Calculated properties

With hybrid DFT (HSE06), we obtain for C11H8Br3O7Re (#2) a computed minimum direct energy gap of 2.68 eV, a computed SOC-corrected band gap of 2.65 eV and a computed smallest direct gap including spin–orbit coupling (SOC) of 2.66 eV.

Calculations on La3Au2Al4 (#12) with DFT (r2SCAN) yield a σ_abs/V for a small spherical nanoparticle in water at λ = 400–700 nm of 21 μm²/μm³ and a σ_abs/V for a small spherical nanoparticle in water at λ = 700–1350 nm of 5.8 μm²/μm³.

With r2SCAN+SOC, we obtain for K2Pt(PO4)2 (P-3) a VB spin splitting of 0.00 meV, a valence-band spin-splitting constant of 0.00 eV Å, a spin-orbit-induced spin splitting in the conduction band of 0.00 meV and a k-linear conduction-band spin-splitting coefficient of 0.00 eV Å.

Calculations on TlCaBiO4 (#74) with hybrid DFT (HSE06) yield a computed minimum direct energy gap of 2.68 eV, a computed SOC-corrected band gap of 2.10 eV and a computed smallest direct gap including spin–orbit coupling (SOC) of 2.66 eV.

Calculations on PbIn2ThTe4 (P2/m) with r2SCAN+rVV10 yield an E_above_hull of 50 meV atom⁻¹, a cohesive energy of the solid of 3.81 eV per atom, a mass per unit volume of 6.93 g cm⁻³ and a heat of formation with spin-orbit effects included of -0.688 eV per atom.

Calculations on C9H9NO2S (#2) with r2SCAN+rVV10 yield an elastic stiffness constant C24 of 6.6 GPa, an elastic stiffness constant C25 of -6.1 GPa, an elastic stiffness constant C26 of 1.6 GPa, an elastic stiffness constant C34 of 0.2 GPa, an elastic stiffness constant C35 of 2.7 GPa and an elastic stiffness constant C36 of -3.0 GPa.

Calculations on TiTa6W2 (#12) with DFT (r2SCAN) yield an interband part of Im ε(ω) at a photon energy of 3 eV of 17 and an interband part of Im ε(ω) at a photon energy of 5 eV of 18.

With DFT (r2SCAN), we obtain for Ba2Mg4InGe3 (P-4m2) an avg. Im ε_inter for λ from 800 to 2500 nm of 12.

With DFT (r2SCAN), we obtain for Ca7Y (#225) a Bader volume averaged over Ca sites of 29.9 Å^3 and a Bader volume averaged over Y sites of 122.8 Å^3.

Calculations on SrMg2NiF8 (#65) with r2SCAN+U yield an elastic stiffness constant C44 of 14.6 GPa, an elastic stiffness constant C55 of 54.1 GPa and an elastic stiffness constant C66 of 14.8 GPa.

With r2SCAN+rVV10 shifted to the HSE06 gap, we obtain for ordered Cs0.6Na0.4I (#71) a long-wavelength index of refraction of 1.80, an ion-clamped dielectric constant of 3.24, a 589 nm refractive index of 1.84, a long-wavelength birefringence of 0.009, a refractive-index anisotropy at 589 nm of 0.010 and a reciprocal dispersive power of 26.

With DFT (r2SCAN), we obtain for Zr2Ti3Bi2 (#12) an elastic stiffness constant C11 of 149 GPa, an elastic stiffness constant C12 of 72.4 GPa, an elastic stiffness constant C13 of 57.7 GPa, an elastic stiffness constant C22 of 133 GPa, an elastic stiffness constant C23 of 78.6 GPa and an elastic stiffness constant C33 of 151 GPa.